We ran r2SCAN meta-GGA on Al3AsSb2 (space group P3m1) (remark: without LO-TO splitting) and found that its top optical phonon is 361 cm-1. When BaZrTe3 (space group Cmmm) is calculated with r2SCAN meta-GGA (remark: without LO-TO splitting), the top optical phonon is 191 cm-1. When Au3CdMg2Zn2 (space group Immm) is calculated with r2SCAN meta-GGA (remark: without LO-TO splitting), the top optical phonon is 238 cm-1. We ran HSE06 hybrid DFT on Au2BBaP (space group I4mm) (remark: without LO-TO splitting) and found that its top optical phonon is 816 cm-1. We ran r2SCAN meta-GGA on Au3In (space group P4/mmm) (remark: without LO-TO splitting) and found that its top optical phonon is 156 cm-1. When N3Ti4 (space group Cmmm) (-0.75% uniaxial deformation along [010]) is calculated with DFT (PBEsol) (remark: without LO-TO splitting), the top optical phonon is 650 cm-1. We ran r2SCAN meta-GGA on CuAu-I ordered In0.5Ga0.5As (space group P-4m2) (+2% uniaxial deformation along [001]) (remark: doubtful: the differences between the cells may be largely numerical noise or rounding; without LO-TO splitting) and found that its top optical phonon is 242 cm-1. We ran GAM on AgBiSr (space group P6_3mc) (at the lattice parameters of CaAgBi) (remark: doubtful: it relaxed to a cell whose proportions differ from the given one's by over 8%; without LO-TO splitting) and found that its top optical phonon is 151 cm-1. We ran r2SCAN meta-GGA on PbSe6Sn5 (space group C2/m) (applied [001]–[010] shear of +1.2%) (remark: without LO-TO splitting) and found that its top optical phonon is 144 cm-1. We ran DFT (PBEsol) on O6SSb2 (space group C2/c) (remark: without LO-TO splitting) and found that its top optical phonon is 1128 cm-1. When Ag3Pt (space group P4/mmm) is calculated with DFT (PBEsol) (remark: without LO-TO splitting), the top optical phonon is 186 cm-1. When Al2GaP2Sb (space group I-4m2) is calculated with DFT (PBEsol) (remark: without LO-TO splitting), the top optical phonon is 413 cm-1.